According to r²SCAN+rVV10, I2Sr (space group Pnma, No. 62) has a mass-specific isochoric heat capacity at 298 K of 0.216 J/g·K. According to r²SCAN+U, MgNiO2 (space group I41/amd, No. 141) has a mass-specific isochoric heat capacity at 298 K of 0.666 J/g·K. According to r²SCAN+U, MnIn2F8 (space group C2/m) has a mass-specific isochoric heat capacity at 298 K of 0.539 J/g·K. At the DFT-r2SCAN level, CN2Zn (space group I-42d, No. 122) shows a mass-specific isochoric heat capacity at 298 K of 0.624 J/g·K. According to DFT-r2SCAN, Ga2S2Se (space group Cc, No. 9) has a mass-specific isochoric heat capacity at 298 K of 0.400 J/g·K. According to r²SCAN+rVV10, C3H10Mn2N2Se2 (space group Cmc21, No. 36) has a mass-specific isochoric heat capacity at 298 K of 0.599 J/g·K. At the r²SCAN+U level, FFeO3Te (space group P21/c, No. 14) shows a mass-specific isochoric heat capacity at 298 K of 0.469 J/g·K.